We ran r²SCAN+rVV10 on the band of the Si-O stretch of OH bonded to Si (mixed with the motion of the slab's own bonds; bend of OH bonded to Si; the higher in wavenumber of 2 such; one mode per cell) at the reacting site after the step O-H* + O-SiH3* → (O)2SiH2* + H2 (earlier: SiH3(NiPr2) binds at O-H and loses NiPr2 as HNiPr2) on amorphous SiO2 with a surface OH density of 4.1 nm⁻² (cell area 1.5 nm²) (remark: one small patch, and a learned potential made the glass; the product may have lower forms) and found that its mean bond distance of the stretching bonds is 1.609 Å, its longitudinal Cartesian force constant between the bonded atoms is 29.6 eV/Å² and its relative contribution of the named vibration to the band is 38 %.